Calculated properties

According to hybrid DFT (HSE06), the Cd_In defect (4-fold site) in monoclinic Sr₂Pd₂In₃ (C2/m) (1 in 12) has a substitution energy E_sub of 0.31 eV. According to DFT (PBEsol), the Ga_Sn defect (site 1 of 2) in tetragonal Pd₁₂CuSn₃ (P4/mmm) (1 in 6) has a substitution energy E_sub of 0.28 eV. At the SevenNet-l3i5 (machine-learned potential) level, the In_Zn defect in trigonal Mg₃Y₃AgCuZn (P3) (1 in 6) shows a substitution energy E_sub of -0.27 eV. According to PET-OMat-S (machine-learned potential), Ag substituting for Zn in Ba3Zn2P4 (C2/m) (1 in 8) has a substitution energy E_sub of 0.53 eV. At the PET-OMat-S (machine-learned potential) level, the Be_Pb defect in rocksalt PbSe (Fm3̄m) (1 in 16) shows a substitution energy E_sub of 0.39 eV. At the DFT (LDA) level, Ti substituting for Y in YCoSi (P4/nmm) (1 in 8) (remark: doubtful: it includes the strain energy of another functional's geometry) shows a substitution energy E_sub of 0.55 eV. According to DFT (PBEsol), the Bi_Mg defect (site 1 of 3) in wadsleyite (Mg₂SiO₄) (1 in 8) has a substitution energy E_sub of 7.61 eV. At the MS-PBEl level, I substituting for Te (site 1 of 2) in Sn5Te6 (C2/m) (1 in 18) (remark: doubtful: it includes the strain energy of another functional's geometry) shows a substitution energy E_sub of -0.31 eV.